{"compound": "Mn solute at the Σ19 (116)/[1-10] symmetrical tilt grain boundary of bcc Mo", "system": "solute coverage of one atom per 0.61 nm²", "method": "RPBE", "remark": "only its sign in r2SCAN was checked against measurements", "Rice-Wang change in work of separation per solute atom, solute left in its as-cleaved position (negative if embrittling) [eV]": 0.18}
{"compound": "isolated neutral Zr–La atom pair", "system": "lowest electronic state found, positive when La carries the partial positive charge", "method": "scalar-relativistic r2SCAN", "dipole moment at a separation of 1.4 Å [D]": 1.10, "dipole moment at a separation of 1.5 Å [D]": 1.20, "dipole moment at a separation of 1.6 Å [D]": 1.09, "dipole moment at a separation of 1.8 Å [D]": 0.75, "dipole moment at a separation of 2 Å [D]": 1.20, "dipole moment at a separation of 2.2 Å [D]": 3.44}
{"compound": "the reaction Me-amd* + CH3OH* → HMe-amd* + CH3O* on Ru(0001)", "system": "HMe-amd: N,N'-dimethylacetamidine, Me-amd: N,N'-dimethylacetamidinate", "method": "rev-vdW-DF2", "remark": "not checked against measurements", "reaction energy with each species adsorbed separately [eV]": -0.34}
{"compound": "gaseous MgClBr", "system": "name: bromochloromagnesium", "method": "ωB97M-V//ωB97X-D3(BJ)", "energy change on structural relaxation of the cation after vertical ionization [eV]": -0.33, "change in anion energy upon geometry optimization from the neutral structure [eV]": -0.53}